ordered Zr2Te2.5Se0.5 [C2/m] by r2SCAN+rVV10 => electric field gradient V_zz at Se -1.81 ×10²¹ V/m², quadrupole asymmetry parameter for selenium 0.07
Ca2Au3Sn [Pmm2] by r²SCAN => electric field gradient V_zz at Sn 21.3 ×10²¹ V/m², quadrupole asymmetry parameter for tin 0.26